a (10-14)-oriented Cu1 Ni3 surface (space group R-3m, rhombohedral) (top layer Cu1 Ni3, then Cu1 Ni3) was studied in r²SCAN, where its μ_loc (topmost Ni atoms) equals 0.82 μB.